Calculated properties

PBEsol at r2SCAN's lattice gives Be(Ga)–V(As) in CuAu-I ordered GaInAs2 (space group P-4m2) (In and Ga in alternate (001) planes (the real alloy is mostly random), charge +2, Cs symmetry) a mean Be–As distance over 3 neighbors of the defect Be atom in a 64-site cell with one k-point of 2.230 Å.